First-principles data

| crystal | symmetry | case | method | remark | result |
|---|---|---|---|---|---|
| In2Al2AsSb3 | C2 | Pb substituting for In, 1 in 8 | hybrid DFT (HSE06) | - | theoretical widest gap near the Fermi level 0.325 eV; theoretical gap between filled and empty levels 0.000 eV |
| Ni5Sn | R32 | Co_Ni (next to 9 Ni and 3 Sn), substituted fraction x = 1/20 | DFT (r2SCAN) | doubtful: it includes the strain energy of another functional's geometry | substitution energy 0.36 eV |
| Rh3Cu5 | R-3m | V_Cu[0] (site 3 of 3), 32-atom simulation cell | DFT (r2SCAN) | - | mean outward shift of the defect site's first shell of neighbours -0.021 Å; largest shift of a host atom 0.025 Å |
| Hf5Zn | Cmmm | - | hybrid DFT (HSE06) | - | density of states within about 0.2 eV of the Fermi level 0.684 states/eV per atom |
| Nb2RuAl3 | P63/mmc | - | PET-MAD-S 1.6 (machine-learned potential) | - | volume 15.4 Å³ per atom |
| Pd4Ni4Pt | I4/mmm | - | DFT (r2SCAN) | - | bulk modulus 194 GPa |
| YTi2Co2 | I4/mmm | (100) surface, 8.2 Å film | BEEF-vdW | - | theoretical band gap 0.00 eV |
| Nb4InC2P | P-6m2 | As_P, substituted fraction x = 1/4 | hybrid DFT (HSE06) | - | substitution energy 0.73 eV |
| Sr2Au2Sb | Immm | - | DFT (PBEsol) | - | density of states within about 0.4 eV of the Fermi level 0.478 states/eV per atom; shear modulus (Hill average) 19.12 GPa; Young's modulus (Hill average) 51.39 GPa; Poisson's ratio (Hill average) 0.344 |
| (1 0 0) SrCuNiP2 surface | I-4m2 | 6.0 Å thick layer | rMS-RPBEl | - | theoretical band gap 0.00 eV |
| Y3Zn2Ga4 | C2/m | Ta_Y (site 2 of 2), substituted fraction x = 1/9 | hybrid DFT (HSE06) | - | substitution energy 2.37 eV |
| TaMoReS6 | - | neutral Mo-on-S antisite (next to 1 Re and 2 Ta) in a sheet, 27-atom cell, from the pure elements | r2SCAN+rVV10 | doubtful: it includes the strain energy of another functional's geometry | formation energy 5.66 eV |
| CuAu-ordered copper indium sulfide | - | Fe_In, substituted fraction x = 1/8 | r2SCAN+rVV10 | - | net spin moment of the cell 5 μB; largest spin moment on one atom 3.598 μB |
| Ba2AgAuSb2 | P-6m2 | - | HSE12s | - | density of states within about 0.4 eV of the Fermi level 0.051 states/eV per atom |
| RbICl | P-1 | Cs substituting for Rb, 1 in 10 | r2SCAN+D3(BJ)-ATM | - | substitution energy -0.08 eV |
| (1 1 0) Cs2RbAsF6 surface | Fm-3m | 10.0 Å thick layer | hybrid DFT (HSE06) | - | theoretical smallest direct gap 4.655 eV |
| Co2Pd2Ni3 | Imm2 | (100) surface, 6.4 Å film | DFT-LDA | - | density of states within about 0.2 eV of the Fermi level 1.499 states/eV per atom; spin polarisation near the Fermi level -74.01 %; largest spin moment on one atom 2.006 μB |
| CsAuCdSe2 | C2/m | neutral Se vacancy, 30-atom cell | DD-r2SCANH+SOC | - | theoretical widest gap near the Fermi level 3.160 eV; theoretical gap between filled and empty levels 3.160 eV |
| Ba2MgF6 | - | (100) surface slab, slab thickness of about 8 Å, indexed in the ordered cell, F atoms nearest the surface replaced with H | HISS | - | ionization energy 5.83 eV |
| LaGaAl3 | I4mm | - | HISS | - | density of states within about 0.4 eV of the Fermi level 0.387 states/eV per atom |
| (10-10) Mg2Ni3P surface | P63/mmc | 4.2 Å thick layer | DFT (r2SCAN) | - | theoretical band gap 0.00 eV |
| (1 0 0) BaRuIrGe2 surface | I-4m2 | 17.1 Å thick layer | DFT (PBEsol) | - | density of states within about 0.2 eV of the Fermi level 0.522 states/eV per atom |
| IrPt4Ni7 | P-3m1 | - | DFT (PBEsol) | - | density of states within about 0.4 eV of the Fermi level 1.481 states/eV per atom; spin polarisation near the Fermi level -41.81 %; largest spin moment on one atom 0.768 μB |
| ZrSnS4 | P21/m | - | rVV10 | - | lowest optical phonon at the zone centre (negative if imaginary) 42.81 cm⁻¹ |